DFT results

* amorphous In-Ga-Zn oxide (In:Ga:Zn = 1:4:1), O atom (bonded to 2 Ga and 1 Zn at 1.82 to 1.98 Å), defect-free, quenched sample 2: HSE06 on r2SCAN geometries (remark: such values missed their lab check; a learned potential made the glass; the sign means little, as η is near 1) NQCC C_Q for ¹⁷O 4.04 MHz
* [Hf(OH)4(H2O)2](aq) + C10H16N2O8 ⇌ [Hf(C10H12N2O8)(H2O)2](aq) + 4 H2O, ligand, in any protonation state: ethylenediaminetetraacetate: ωB97M-V/SMD//B3LYP-D4 with no outer waters (remark: not checked against measurements, and ωB97M-V/SMD's mean absolute error on binding constants is 8.1 log units) log_10 K (25 °C) 36.5, ΔG°_rxn(25 °C) -208.3 kJ/mol
* Ti substituting for Si at the coincidence interface of C54 TiSi2(001) with bcc Ta(110), one antisite atom per 1.18 nm², matched at 6:15 surface cells, rotated by 10.7°, Ta strained by 1.6% and 0.2%, with a the shortest axis and c the longest: DFT (r2SCAN) (remark: not checked against measurements; an idealized interface, with no sites tried inside the Ta) energy of the solute at its most stable segregation site minus that on a substitutional site in bulk TiSi2 -2.01 eV
* OH-terminated amorphous Al2O3 (7.2 OH nm⁻²), reaction [C2H5S]* + MoCl5 → Cl* + [C2H5S]MoCl4 at a full inhibitor layer of ethanethiol (bound by EtSH + OH* → C2H5S* + H2O; 4.5 per nm²), less one molecule per cell,, 10 Pa gas pressure, 1.11 nm² cell: transition-state theory on optB88-vdW//r2SCAN+rVV10 (remark: not checked against measurements; from a constrained structure, not a true saddle; one patch of a glass that a learned potential made; the slab has a lower form; with estimated vibrations) log10 of the net rate per site in s⁻¹ at 250 °C, ignoring competing reactions 3.9, log10 of the net rate per site in s⁻¹ at 400 °C, ignoring competing reactions 3.3, log10 of the net rate per site in s⁻¹ at 550 °C, ignoring competing reactions 2.5
* amorphous InGaZnO4 of low density (5.53 g/cm³), interstitial H (charge 0; as H on metal; nearest metals Zn at 1.7 Å, In at 2.4 Å, Zn at 2.7 Å, Zn at 3.0 Å and Zn at 3.8 Å): LAK on r2SCAN geometries (remark: not checked against measurements; a learned potential made the glass; the structure isn't a minimum in HSE06; this form is never the stable one in HSE06) root-mean-square width of the entire electron spin resonance spectrum arising from indium, gallium and hydrogen hyperfine interactions 19.9 mT, standard deviation σ of the entire In, Ga and H hyperfine pattern in ESR after removing the nucleus with the largest contribution 13.5 mT, participation ratio P of the spin distribution (~170-atom cell, whole cell = 1) 0.039
* the reaction BCl3* → BCl2* + Cl* on Rh(111): harmonic transition-state theory on rev-vdW-DF2 (remark: this method missed its lab check on barriers) decadic logarithm of the forward rate coefficient in s⁻¹ at 200 °C 12.2, decadic logarithm of the forward rate coefficient in s⁻¹ at 300 °C 12.3, decadic logarithm of the forward rate coefficient in s⁻¹ at 400 °C 12.4, lg(k_rev/s⁻¹) at 300 °C, site-normalised, unit coverages 5.2, log10 of the fraction of gas-phase collisions with the surface that lead to reaction at 300 °C 0.0
* single gas-phase pair of neutral H and Ta atoms, energies in the center-of-mass system, classical scattering by the repulsive branch of the lowest state identified: scalar-relativistic CCSD(T) (remark: not checked against measurements) diffusion cross section at 100 eV 1.17 Å², diffusion cross section at 300 eV 0.573 Å², diffusion cross section at 1000 eV 0.223 Å², diffusion cross section at 3000 eV 0.0826 Å²
* orthorhombic Ni2Si (dinickel silicide) in Pnma, #62, off-center C on the Ni site, Wyckoff 4c site of Ni, shortest interatomic distance 2.29 Å (to Si): DFT (r2SCAN) relaxation volume in a 192-site supercell 0.2 Å3, separation between the defect atom and its nearest Ni neighbour 1.93 Å, displacement of the C defect atom from its site center 1.15 Å, QTAIM charge of the C defect atom -2.07 e
* Ag(111) surface carrying 13.9 adsorbed chlorine atoms per nm², with no termination before adsorption, 0.86 nm² supercell: r2SCAN+rVV10 (remark: a rebuilt layer, which a real surface needn't reach) no. of broken back bonds (whole cell) 48
* 2H-MoSe2 (P63/mmc) doped on the Se site to Br/(Br + Se) = 6.25% (2.0×10²¹ cm⁻³), bulk layered material, ordered neutral dopants, lattice constants fixed at pristine r2SCAN+rVV10 values, SOC neglected: HSE06 on r2SCAN+rVV10 geometries (remark: not checked against measurements) computed host E_g without dopants 1.388 eV
* Ta2Si in I4/mcm, Si on Ta's site paired with one Ta vacancy: DFT (PBEsol) (remark: the same calculation in r2SCAN missed its lab check on diffusion in compounds; a lower path may exist) migration barrier in the basal plane 3.71 eV, activation enthalpy of diffusion perpendicular to c, ΔH_f + ΔH_m, at stoichiometry and 300 °C 8.32 eV, E_m (⊥ c) from the lowest metastable minimum on the path 3.18 eV, c-axis migration barrier 3.28 eV, c-axis diffusion activation energy Q, E_f + E_m, stoichiometric composition at 300 °C 7.90 eV, migration barrier along the c axis relative to the lowest metastable state on the path 2.89 eV
* cubic Au (gold) in Fm-3m, #225, free-standing (100) slab, 1.24 nm thick,, 6-atomic-layer film with current flowing along [001] at 300 K: PBEsol on rescaled r2SCAN geometries (remark: not checked against measurements) ballistic-limit G/W 12.6 G₀/nm, G_ballistic/A 0.796 ×10¹⁵ S/m², ballistic conductance per unit area normalised by its bulk value 0.902, conductivity ratio σ/σ_bulk assuming equal, constant relaxation times 0.847
* antipolar orthorhombic (Pbca) HfO2 with Sn on 12.5% of the cation sites, stress-free, one quasi-random Hf28Sn4O64 cell: DFT (r2SCAN) (remark: not checked against measurements) energy referenced to the polar Pca21 structure -11.2 meV per formula unit
* hexagonal Ge (germanium) in P6_3/mmc, #194, (0001) I3 (T2) stacking fault, with a periodicity of 53 Å: DFT (r2SCAN) (remark: not checked against measurements; a shift away from the gap comes only from the repetition) computed band gap reduction -0.027 eV, valence band maximum relative to that of the perfect crystal -0.018 eV, conduction band offset relative to the perfect crystal (positive upward) 0.009 eV
* 4H-SiC in P63mc, Al on Si's site next to a vacancy of C, 4H polytype, charge 0, spin 1/2, on the hexagonal site of C and the quasi-cubic site of Si, about Cs symmetry: r2SCAN on HSE06 geometries combined contribution of all aluminum atoms to the net spin magnetisation 0.02 electrons, combined contribution of all carbon atoms to the net spin magnetisation 0.25 electrons, combined contribution of all silicon atoms to the net spin magnetisation 0.73 electrons
* gas-phase DEA reaction VOCl + e⁻ → VO + Cl⁻: ωB97M-V//ωB97X-D3(BJ) (remark: not checked against measurements) E_th (thermochemical, 0 K) 0.94 eV
* reaction Hdmap* → dmap* + H* on Cu(111), Hdmap: 1-dimethylamino-2-propanol, dmap: 1-dimethylamino-2-propoxide: r2SCAN+rVV10//rev-vdW-DF2 (remark: the same calculation in rev-vdW-DF2 missed its lab check) activation energy from the adsorbed reactant 0.90 eV, TS energy vs. gas-phase reactant -0.17 eV
* P21/c HfO2 with 6.25% of the cations replaced by Sn, -2% biaxial strain relative to the polar phase's (111) plane, lowest-energy orientation for this phase, one Hf30Sn2O64 SQS cell: r2SCAN+rVV10 (remark: not checked against measurements; the monoclinic phase is strongly distorted) mean static relative permittivity at constant strain 19.8, strain-clamped static permittivity along the film normal, long axis at ~55° and twofold axis at ~55° to the normal, normal within its acute angle 19.0, average ion-clamped dielectric constant ε_∞ 4.54, ε_min^S (static, smallest principal value) 14.2, intermediate principal clamped static permittivity ε^S 19.4, highest principal static relative permittivity at constant strain 25.8
* fluorinated rutile SnO2(110), with 4.7 terminal F and 4.7 bridging F per nm², after adsorbing 4.7 HF per nm², reaction HF(g) → HF(surface, split or whole), 1.29 nm² cell: HSE06//r2SCAN+rVV10 (remark: not checked against measurements; a rebuilt layer, which a real surface needn't reach; sensitive to the slab's thickness) coverage-averaged reaction energy, 0 → this coverage -0.41 eV, avg. reaction energy, initial coverage 3.1 nm⁻², final coverage as stated -0.40 eV
* amorphous SiO2 with 4.1 OH per nm², tricarbonyl(1,3-cyclohexadiene)ruthenium adsorbed on a full inhibitor layer of acetic acid (bound by AcOH + OH* → C2H3O2* + H2O; 3.4 per nm²), 1.45 nm² cell, gas at 10 Pa: transition-state theory on HSE06-D3(BJ)//r2SCAN+rVV10 (remark: not checked against measurements; one patch of a glass that a learned potential made; the slab has a lower form; with estimated vibrations) log10 of the fractional coverage of physisorbed or chemisorbed intact molecules in equilibrium with the gas at 250 °C, not counting reactions -7.8
* HCOOH(ads) → COOH(ads) + H(ads) on Mo(110) at an O precoverage of 6.2 nm⁻², supercell area of 1.12 nm²: r2SCAN+rVV10//rev-vdW-DF2 (remark: the same calculation in rev-vdW-DF2 missed its lab check on clean surfaces' barriers; the barrier may be too high, as the path starts above the reactants' lowest state; the layer rearranges into a higher form than its reference, and a lower one may exist) reverse barrier height, E_b,rev, from products at infinite separation on the surface 0.95 eV, transition-state destabilization relative to the clean surface, both energies referenced to the gas (positive = less stable) 0.48 eV
* w-aluminum nitride, substitutional zirconium impurity at the aluminum site (ZrAl), +1 charge state, 1 × 10²⁰ defects per cm³, excluding scattering by free carriers, isotropic average: HSE06 (partly with r2SCAN force constants) + T-matrix and Boltzmann transport (remark: the same calculation in r2SCAN missed its lab check on dopants that give free carriers; the defect's scattering is probably a little low) LTC at room temperature with the defect modelled solely by changes in interatomic force constants 214 W m-1 K-1
* bare TiN(100) slab, bis(ethylcyclopentadienyl)ruthenium adsorbed on a full inhibitor layer of hexamethyldisilazane (bound by SiMe3(NHSiMe3) → Si2C6H18N* + ½ H2; 1.7 per nm²), surface cell area 1.78 nm²: rev-vdW-DF2//r2SCAN+rVV10 (remark: not checked against measurements; its electronic state is in doubt) non-dissociative adsorption energy (negative if bound) -0.89 eV
* amorphous mixed oxide of indium, gallium and zinc in the atomic proportions 1:2:1, O atom (bonded to 3 Ga; 3.81 Å from the defect) at an O vacancy holding two H (charge 0; as two H on metals; the missing O was bonded to 1 In, 2 Ga and 1 Zn; nearest metals Zn at 1.9 Å, Ga at 2.0 Å, In at 2.2 Å, Ga at 3.0 Å and Ga at 3.2 Å): HSE06 on r2SCAN geometries (remark: such values missed their lab check; a learned potential made the glass; includes a lasting rearrangement of the glass) NQCC C_Q for ¹⁷O 5.42 MHz